r²SCAN-D4//ωB97X-D3(BJ) run on the product complex of the gas-phase protolysis Nb((CH3)3CN)(N(CH3)2)3 + HCl → Nb((CH3)3CN)(N(CH3)2)2Cl + HN(CH3)2, singlet (remark: not checked against measurements) finished: H_rel (298 K, separated reactants as zero) = -154.4 kJ mol⁻¹
RPBE on rescaled r²SCAN geometries run on CoSi (cobalt monosilicide) (P2_13, cubic), isolated 1.24 nm thick (110) slab, 24 layers of atoms, both sides ending in Si and cut 0.58 Å out from the next Co/Si plane (remark: this method missed its lab check on elements' work functions) finished: workfunction ϕ = 4.90 eV
r²SCAN on r²SCAN+rVV10 geometries run on SiCO glass without hydrogen (carbon content 9 at.%, represented by Si42C10O64), one Kr atom, lowest-energy site in one cell, centered 3.57 Å from the nearest atom of the pristine glass, shortest contact Kr–O 3.57 Å (remark: not checked against measurements; the glass is a bond-switching model) finished: energy of solution from the gas phase (negative if energetically favourable) = -0.09 eV
r2SCAN run on amorphous indium zinc oxide with an atomic In:Zn ratio of 5:1, O atom (bonded to 3 In and 1 Zn; 3.21 Å from the defect) at an O vacancy holding one H (charge +1; as H on metal; the missing O was bonded to 4 In and 1 Zn; nearest metals Zn at 1.9 Å, In at 2.4 Å, In at 2.6 Å, In at 2.8 Å and In at 2.8 Å) (remark: such values missed their lab check; a learned potential made the glass) finished: C_Q (e²qQ/h) of ¹⁷O = -2.69 MHz, quadrupolar asymmetry parameter ηQ = 0.78
rev-vdW-DF2//r²SCAN+rVV10 run on (111) surface of CaF2, reaction CaCl* + F* + HCl(g) → CaCl2* + HF(g) at a top Ca atom (originally bonded to 7 F), lateral cell area of 1.52 nm² (remark: not checked against measurements) finished: ligand uptake energy (negative = exothermic) = -0.03 eV
rev-vdW-DF2//r²SCAN+rVV10 run on amorphous SiO2 surface bearing 4.1 OH groups per nm², reaction [C2H2N3]* + Mo(CO)6 → [C2H2N3]Mo(CO)5* + CO at a full inhibitor layer of 1,2,4-triazole (bound by triazole + OH* → C2H2N3* + H2O; 3.4 per nm²), lateral cell area: 1.45 nm² (remark: not checked against measurements; one patch of a glass that a learned potential made; the slab has a lower form) finished: energy of the adsorbed products relative to the separated reactants = 0.08 eV, reaction energy including product desorption, relative to the separated reactants = 0.25 eV
r²SCAN ΔSCF run on a-InGaZnO (In:Ga:Zn = 1:1:2), O atom (of a hydroxyl; neighbours Zn at 2.13 Å (which has 4 O), In at 2.17 Å (5 O), In at 2.39 Å (5 O); H at 1.018 Å; 1.02 Å from the defect) at interstitial H (charge +1; as a hydroxyl; nearest metals In at 2.5 Å, Zn at 2.5 Å, In at 2.7 Å, In at 2.7 Å and Zn at 2.7 Å) (remark: a learned potential made the glass; without the cell's charged background, about 0.2 eV higher per unit of positive charge) finished: oxygen 1s core-level binding energy minus its mean value in the film without defects = 1.39 eV
rev-vdW-DF2 run on reaction Rh(acac)(CO)2* + O* → Rh(acac)(CO)* + CO2* on Rh(111) precovered with 7.6 O per nm², 1.57 nm² cell, acac: acetylacetonate (remark: this method missed its lab check on clean surfaces' barriers; the layer rearranges into a higher form than its reference, and a lower one may exist; the search may have missed a lower arrangement of the layer; the barrier may be too low, as DFT didn't follow the whole path; DFT didn't follow the whole path) finished: E_act vs. separately adsorbed reactants = 0.93 eV
r2SCAN run on Al3Nb (I4/mmm), interstitial Al, D022 structure (remark: not checked against measurements) finished: in-plane migration volume ΔVm (basal plane) = 3.2 Å³, in-plane attempt frequency ν* (Vineyard), basal plane = 3.4 THz, unstable-mode frequency (magnitude) at the saddle point for a jump in the ab plane = 3.8 THz
r²SCAN+rVV10 run on Ru_2 on clean GaN(10-10), most stable structure located, not reacted with the substrate (remark: this method missed its lab check) finished: Eb = [n E_adatom/slab − E_cluster/slab − (n − 1) E_slab]/n = 1.10 eV, detachment energy of one atom to an isolated adatom = 2.19 eV, energy per metal atom referenced to the bulk phase of the metal = 2.59 eV, per-atom atomization energy of the supported cluster, to free atoms and the bare surface = 4.08 eV
LAK on r²SCAN geometries run on In2O3 with an amorphous structure, In atom (bonded to 5 O; to 6 O without the defect; 3.41 Å from the defect) at interstitial H (charge -1; as a hydroxyl; nearest metals In at 2.7 Å, In at 2.9 Å, In at 2.9 Å, In at 3.0 Å and In at 3.2 Å) (remark: such values missed their lab check, which had only other elements; a learned potential made the glass; the structure isn't a minimum in HSE06; it may ionize in a larger cell; metals trap two of the electrons, and in HSE06 such forms are almost never as stable as charge +1; includes a lasting rearrangement of the glass) finished: ¹¹⁵In quadrupolar coupling constant C_Q = 222 MHz
r²SCAN ΔSCF on r²SCAN+rVV10 geometries run on amorphous InGaZnO4 bearing 6.9 OH groups per square nanometer, surface In atom (bonded to 5 O, and to Cl of the adsorbate; 1.2 Å below the adsorbate-free surface's top heavy atom) beside reacted TaCl5 (split into Cl4Ta (on In and O) and Cl (on Ga)), adsorbed at a surface density of 0.86 × 10¹⁴ per cm² (remark: its lab check passed, but had no case like this; one small patch, and a learned potential made the glass; the surface is metastable, as it has a lower form; its calibration, in a metal, may not carry over; other products may be lower) finished: In 3d5/2 core ionization energy (relative to the vacuum level of the surface with no adsorbate, calibrated using one experimental peak) = 449.55 eV
r2SCAN run on wurtzite Al0.83Sc0.17N with charge-compensating vacancies on 4.17% of cation sites and 4.17% of N sites, unstressed, disorder represented by a single Al38Sc8N46 quasirandom cell (remark: the same calculation in r2SCAN+rVV10 missed its lab check) finished: piezoelectric coupling coefficient kt^2 = 15.3 %
scalar-relativistic r²SCAN run on titanium–vanadium neutral-atom pair in isolation, lowest state found, repulsive part of V(R), classical collision of moving V with stationary Ti, lab-frame projectile energy (remark: not checked against measurements) finished: nuclear contribution to the stopping cross section at 206 eV = 303 eV Å², nuclear contribution to the stopping cross section at 619 eV = 557 eV Å², nuclear contribution to the stopping cross section at 2064 eV = 1000 eV Å², nuclear contribution to the stopping cross section at 6193 eV = 1450 eV Å²
r2SCAN run on o-Hf0.5Zr0.5O2 (Pca2₁, polar), ε = +3% (biaxial), (001) film, Hf16Zr16O64 SQS supercell, uniform P reversal along the tetragonal-mediated path (remark: not checked against measurements; the tetragonal structure is no minimum here, so the path may pass by others) finished: ½ΔP on switching, c-axis component = 37.4 μC/cm²
PBEsol + transition-state theory with r²SCAN vibrations run on Ir surface vacancy at the fcc Ir (210) surface, unreconstructed (remark: the same calculation in r2SCAN missed its lab check on pure metals' adatoms; this ideal face wouldn't be stable in equilibrium) finished: log10 of the defect diffusivity perpendicular to [001] in cm²/s at 300 °C = -15.9
ωB97M-V//ωB97X-D3(BJ) run on fragmentation pathway [SbFBr]⁺ → SbF + [Br]⁺ (gas phase) (remark: not checked against measurements) finished: dissociation energy (T = 0 K) = 6.08 eV
r2SCAN run on Mo (Im-3m), Ti on Mo's site, 108-site supercell finished: μ(Ti) = 0.00 Bohr magnetons
transition-state theory on rev-vdW-DF2//r²SCAN+rVV10 run on hydroxylated m-ZrO2(-111) with 4.5 × 10¹⁴ bridging OH/cm², reaction Ru(tmm)(CO)3 → Ru(tmm)(CO)2* + CO (Ru(tmm)(CO)3 = tricarbonyl(trimethylenemethane)ruthenium) at a full inhibitor layer of butanethiol (bound by BuSH + OH* → C4H9S* + H2O; 3.0 per nm²), 1.33 nm² supercell, gas pressure 10 Pa (remark: not checked against measurements; an unconfirmed saddle; with estimated vibrations) finished: common logarithm of the forward reaction rate coefficient (per second, from the adsorbed state) at 250 °C = -5.1
r2SCAN run on AlIr (Pm-3m, cubic), S bound to the Al vacancy, 6 Ir and 2 Al around the sulfur atom (remark: the real crystal is probably full of vacancies, unlike this ideal one) finished: shortest sulfur-iridium distance = 2.31 Å, shortest sulfur-aluminum distance = 2.52 Å, off-center displacement of S from the vacancy at the nearest ideal Al site = 0.59 Å
LAK on r²SCAN geometries run on a-InGaZnO (In:Ga:Zn = 1:1:4), O atom (bonded to 2 In, 1 Ga and 1 Zn; 3.95 Å from the defect) at interstitial H (charge -1; as H on metal; nearest metals Zn at 1.7 Å, In at 1.8 Å, Zn at 2.6 Å, Ga at 3.2 Å and Zn at 3.2 Å) (remark: such values missed their lab check; a learned potential made the glass; usually not the lowest form at this charge) finished: C_Q (e²qQ/h) of ¹⁷O = -2.13 MHz
r2SCAN run on WSi2 (I4/mmm), Si on W's site finished: point-defect relaxation volume from a 225-site supercell calculation = 3.7 Å³, shortest defect–Si distance = 2.45 Å, off-centre displacement of the Si defect atom from its site = 0.38 Å, Bader charge on the Si point-defect atom = 0.03 e
r2SCAN run on amorphous indium gallium oxide with an atomic In:Ga ratio of 3:1, O atom (bonded to 1 In and 2 Ga; 3.00 Å from the defect) at an O vacancy holding two H (charge 0; as two H on metals; the missing O was bonded to 1 In and 2 Ga; nearest metals Ga at 1.9 Å, Ga at 2.0 Å, In at 2.3 Å, In at 3.2 Å and Ga at 3.2 Å) (remark: not checked against measurements; a learned potential made the glass; with the core hole its sign may differ) finished: initial-state contribution to the O 1s binding energy shift from the average over O atoms in the defect-free film = -0.12 eV, initial-state ΔBE(O 1s) vs. the same atom without the defect = 0.01 eV
DD-PBE0 on HSE06 geometries run on monoclinic hafnium oxide, H–Al complex (H_i–Al_Hf), charge +1, spin 1/2, about C1 symmetry, nucleus: O with 3 Hf at 2.05 to 2.15 Å, 2.61 Å from the atom with the most spin (remark: a lower, rearranged state exists; the sign means little, as η is near 1) finished: eQV_zz/h at the ¹⁷O nucleus = -0.82 MHz
transition-state theory on ωB97M-V//PBE0-D3(BJ) run on gas-phase reaction GeMe3(O2CH) → GeHMe3 + CO2 (remark: not checked against measurements) finished: log10[k∞(200 °C)/s⁻¹] = -9.5, log10[k∞(300 °C)/s⁻¹] = -5.5, log10[k∞(400 °C)/s⁻¹] = -2.7
HSE06 on r²SCAN geometries run on a-InGaZnO (In:Ga:Zn = 2:1:1), In atom (neighbours O at 2.02, 2.11, 2.17, 2.17 and 2.39 Å; nearest metal In at 3.14 Å; 4.36 Å from the defect) at an O vacancy holding one H (charge 0; as H on metal; the missing O was bonded to 3 In and 1 Zn; nearest metals Ga at 1.7 Å, In at 1.8 Å, In at 2.3 Å, Zn at 2.9 Å and In at 3.6 Å) (remark: not checked against measurements; a learned potential made the glass; this method's Ga and In couplings were 30 to 70% too small in two measured radicals; the isotropic part lacks core polarization; this form is never the stable one in HSE06) finished: isotropic hyperfine constant A_iso of ¹¹⁵In = 115 MHz, ¹¹⁵In HFCC (smallest-magnitude principal component) = 112 MHz, principal ¹¹⁵In hyperfine coupling constant of intermediate magnitude = 113 MHz, A_max(¹¹⁵In) (hyperfine principal value of largest magnitude) = 119 MHz
HSE06 (partly with r²SCAN force constants) + T-matrix and Boltzmann transport run on α-gallium oxide (R-3c, rhombohedral), Hf substitutional on Ga (Hf_Ga), defects of charge +1 at 1×10²⁰ cm⁻³, no scattering by free electrons or holes, mean over crystal directions (remark: the same calculation in r2SCAN missed its lab check on dopants that give free carriers; the defect's scattering is probably a little low) finished: 300 K lattice thermal conductivity with phonon MFPs boundary-limited to 20 nm = 5.20 W m⁻¹ K⁻¹, 300 K lattice thermal conductivity with phonon MFPs boundary-limited to 100 nm = 7.55 W m⁻¹ K⁻¹, 300 K lattice thermal conductivity with phonon MFPs boundary-limited to 1000 nm = 10.7 W m⁻¹ K⁻¹
LDA on r²SCAN+rVV10 geometries run on substitutional Li on the Zn site at the 180° domain wall lying in the (21-30) plane of wurtzite ZnO, kinked IDB*, kink spacing 2½ cells, migrating by kink motion, charge state -1, one defect per 89 Å² of wall (remark: not checked against measurements; uncorrected for its images' field, which can attract the wall) finished: Ea for the wall step through the defect, easier direction = 0.482 eV, Ea for the wall step through the defect, harder direction = 0.482 eV, ΔE_barrier for the DW to pass the defect, overall, easier direction = 0.582 eV, overall DW propagation barrier across the defect site (harder direction) = 0.611 eV
PBEsol run on Si (Fd-3m), ordered alloy with Ga on 1 of 16 Si sites, neutral Si15Ga cell of symmetry F-43m, in shear on (111) along [11-2], other stresses relaxed finished: Cauchy shear stress at 21% shear strain = 5.78 GPa, Cauchy shear stress at 24.5% shear strain = 5.97 GPa, Cauchy shear stress at 28% shear strain = 6.13 GPa, Cauchy shear stress at 31.5% shear strain = 6.03 GPa, Cauchy shear stress at 35% shear strain = 5.66 GPa
PBE0-D3(BJ)//ωB97X-D3(BJ) run on gas-phase dissociation InMe2(OPh) → InMe2 + OPh (remark: not checked against measurements) finished: bond strength (BDE, 0 K) = 2.75 eV
r²SCAN-D4/SMD//B3LYP-D4 run on aqueous Si–N bond cleavage in Si(NHSiH3)2F-NHSiH3 (Si3N4 cluster model) by H2O with the assistance of HF, extra explicit waters: 3, etchant: 1 M, mechanism: associative (remark: this method missed its lab check; the change with temperature is unreliable; ωB97M-V's Si-N barriers are far below those from measured etch rates) finished: base-10 logarithm of the per-bond Eyring rate in s⁻¹ at 80 °C and an etchant concentration of 1 mol L⁻¹ = 4.1
rev-vdW-DF2 run on Br(ads) on bare Cu(111), atomic adsorption, adsorbate surface density 1.14 × 10¹⁸ m⁻² (remark: the same calculation in r2SCAN+rVV10 missed its lab check) finished: adsorption energy, defined as E(adsorbate/surface) − E(surface) − E(free adsorbate) = -3.09 eV, adsorption energy with respect to 1/2 Br2(g) = -1.84 eV